Simulation summary

With r2SCAN, we obtain for Au substituting for Mo in ZrMoSi (space group Pnma) (12.5% Au) a DOS within ~0.4 eV of EF of 0.449 states/eV per atom.
Calculations on the (11-20) surface of RbBrF6 (space group R-3m) (7.8 Å film) with SevenNet-l3i5 (machine-learned potential) yield a surface energy γ of 0.04 J m-2.
With PET-MAD-S 1.6 (machine-learned potential), we obtain for a neutral V(N) center (next to 2 Al, 1 Ga and 1 In) in tetragonal Al₄GaIn₃N₈ (space group P4̄) (32-atom cell, from the pure elements) an E_f of 3.07 eV.
With r2SCAN, we obtain for a Ti(Y) center in hexagonal InPdPtY (space group P6₃mc) (1 in 8) a substitutional energy of 1.81 eV.
With HSE06, we obtain for orthorhombic VTaB₃ (space group Cmcm) a calculated electronic band gap of 0.00 eV.
Calculations on the (001) surface of ε-Cu3Sn (space group Pmmn) (9.6 Å film) with PBEsol yield a surface energy γ of 0.98 J m-2.
With r2SCAN+D3(BJ)-ATM, we obtain for double perovskite CdBa₂TeO₆(110) surface (8.8 Å film) a surface energy γ of 1.28 J m-2.
Calculations on a Ti(V) center in trigonal CrMo₂VN₄ (space group P3m1) (1 in 4) with PBEsol yield a cell parameter a of 2.783 Å, a unit cell dimension c of 10.82 Å, a doped-site bond distance d_avg, averaged over the 6 nearest neighbours of 2.089 Å and a per-atom volume change ΔV/V0 of 0.903 %.